Formula  System  Method  Remark  Shortest adsorbate–surface C–Ir distance [angstrom]
HCHO adsorbed on bare Ir(111)  coverage 0.98 per nm², intact  vdW-DF2  at best metastable, as a reacted form is lower in r2SCAN+rVV10  2.14